Computed values

Compound & Symmetry & System & Functional & Remark & Result \\
\hline
ordered Hf$_{0.5}$Zr$_{0.5}$O$_{2}$ & P$\bar{1}$ & $\mathrm{Cr_{i}}$, ordered phase of the alloy & r2SCAN with HSE06 band edges & a lower state may be missing; the carriers may be the host's own; a charge may not be stable; a further charge may be stable & most positive stable charge state 5 e \\
Al$_{7}$BN$_{8}$ & Cm & $\mathrm{Au_{Al}}$, ordered compound, not a random alloy, Wyckoff site 4b, 4 × N at d$_{avg}$ = 1.90 Å & HSE06 & a charge may not be stable & most positive stable charge state 2 e \\
InAlP2 & P-4m2 & vanadium (V, which isn't a vacancy) on In's site & r2SCAN with HSE06 band edges & this method missed its lab check & most positive stable charge state 1 e; lowest stable defect charge state -1 e \\
2H-MoSe$_{2}$ & P6$_{3}$/mmc & $\mathrm{Ba_{Mo}}$ & r2SCAN+rVV10 with HSE06 band edges & a further charge may be stable & most positive stable charge state 1 e; lowest stable defect charge state -2 e \\
cristobalite-like GeSe$_{2}$ & I$\bar{4}$2d & $\mathrm{Ag_{i}}$ & HSE06 & a lower state may be missing; a further charge may be stable; this method missed its lab check & most positive stable charge state 1 e; lowest stable defect charge state -1 e \\
ordered Mg$_{0.125}$Zn$_{0.875}$Se & F$\bar{4}$3m & $\mathrm{K_{Mg}}$, ordered phase of the alloy & DD-RSH-CAM & a charge may not be stable; this method missed its lab check & most positive stable charge state 3 e \\
yttrium aluminum nitride YAl$_{3}$N$_{4}$ & Cm & $\mathrm{Nb_{Y}}$, ordered phase of the alloy & DD-RSH-CAM & - & most positive stable charge state 2 e; lowest stable defect charge state 0.00 e \\
BiSbTe$_{3}$ & P2/m & $\mathrm{Cr_{Sb}}$, ordered phase of the alloy & HSE06 & this method missed its lab check & most positive stable charge state 0.00 e; lowest stable defect charge state -1 e \\
GaAl3P4 & P-43m & W on Ga's site, an ordered alloy & HSE06 & - & most positive stable charge state 1 e; lowest stable defect charge state -1 e \\
InAl3P4 & P-43m & Ni on In's site, an ordered alloy & r2SCAN with HSE06 band edges & a charge may not be stable; this method missed its lab check & most positive stable charge state 1 e; lowest stable defect charge state -2 e \\
gallium antimonide GaSb & - & $\mathrm{Nb_{Ga}}$ & DD-RSH-CAM & - & most positive stable charge state 0.00 e; lowest stable defect charge state -1 e \\
B-Nb$_{2}$O$_{5}$ & C2/c & $\mathrm{Bi_{Nb}}$ & r2SCAN with HSE06 band edges & a further charge may be stable & most positive stable charge state 1 e; lowest stable defect charge state -2 e \\
wurtzite CdS & P6$_{3}$mc & vanadium incorporated on the Cd sublattice & HSE06 & this method missed its lab check & most positive stable charge state 1 e; lowest stable defect charge state 0.00 e \\
ordered Ga$_{0.75}$Al$_{0.25}$P & P$\bar{4}$3m & $\mathrm{Pd_{Ga}}$, ordered phase of the alloy & HSE06 & - & most positive stable charge state 1 e \\
lead zirconium titanium oxide Pb$_{2}$ZrTiO$_{6}$ & R3m & $\mathrm{Cr_{i}}$ & DD-RSH-CAM & a lower state may be missing; a further charge may be stable; a charge may not be stable; this method missed its lab check & most positive stable charge state 6 e \\
dysprosium oxide Dy$_{2}$O$_{3}$ & Ia$\bar{3}$ & $\mathrm{Ru_{i}}$ & DD-RSH-CAM & a lower state may be missing; the carriers may be the host's own; a charge may not be stable; a further charge may be stable; this method missed its lab check & most positive stable charge state 6 e \\
hafnon (HfSiO$_{4}$) & - & $\mathrm{Pd_{i}}$ & HSE06 & a lower state may be missing; a further charge may be stable; this method missed its lab check & most positive stable charge state 4 e \\
zinc-blende ZnS & F$\bar{4}$3m & $\mathrm{As_{Zn}}$ & HSE06 & a charge may not be stable & most positive stable charge state 3 e \\
ordered Mg$_{0.5}$Zn$_{0.5}$O & Pmc2$_{1}$ & $\mathrm{Sn_{Mg}}$, ordered phase of the alloy & r2SCAN with HSE06 band edges & a further charge may be stable & most positive stable charge state 2 e; lowest stable defect charge state 0.00 e \\
ordered Mg$_{0.25}$Zn$_{0.75}$Se & P$\bar{4}$3m & $\mathrm{Ba_{Zn}}$, ordered phase of the alloy & DD-RSH-CAM & a further charge may be stable & most positive stable charge state 1 e; lowest stable defect charge state 0.00 e \\
ordered AlSb$_{0.125}$As$_{0.875}$ & F$\bar{4}$3m & $\mathrm{Re_{Al}}$, site 16e of an ordered alloy, neighbours 3×As and 1×Sb, ⟨d⟩ = 2.49 Å & HSE06 & a charge may not be stable & most positive stable charge state 2 e \\
indium antimonide InSb & - & $\mathrm{Sr_{In}}$ & r2SCAN+rVV10 with HSE06 band edges & a charge may not be stable; a further charge may be stable; this method missed its lab check & most positive stable charge state 1 e; lowest stable defect charge state -1 e \\
rhombohedral perovskite AlLaO$_{3}$ & - & $\mathrm{Zr_{La}}$ & r2SCAN with HSE06 band edges & this method missed its lab check & most positive stable charge state 1 e \\
Si2CN4 & Aea2 & Ir on Si's site & HSE06 & - & most positive stable charge state 1 e \\
ordered Ga$_{0.875}$Al$_{0.125}$As & F$\bar{4}$3m & $\mathrm{Cu_{Al}}$, ordered phase of the alloy & DD-RSH-CAM & a further charge may be stable; this method missed its lab check & most positive stable charge state 0.00 e; lowest stable defect charge state -2 e \\